Calculated properties

Formula; Space group; System; Method; Remark; Result
mercury(II) oxide; P3₂21; +3% (11-20) biaxial strain; HSE06+D3(BJ); -; "theoretical smallest direct gap 2.974 eV; energy relative to the unstrained cell 5.733 meV/atom; mean in-plane stress, positive in tension 1.797 GPa"
ordered Cs₀.₅Rb₀.₅PbF₃; Pm; -; GGA-PBEsol; doubtful; hole mass (harmonic mean over directions) 1.815 m_e
PdPtNi2; P4/mmm; -; GGA-PBEsol; without LO-TO splitting; top optical phonon 254 cm⁻¹
GaOSe₂Y; P4/nmm; cell parameters taken from YInOSe₂; r²SCAN; without LO-TO splitting; top optical phonon 483 cm⁻¹